{"compound": "Pt₄GeSi₃", "space_group": "Pm", "method": "DFT-PBEsol", "V/N [Å³ per atom]": 15.2}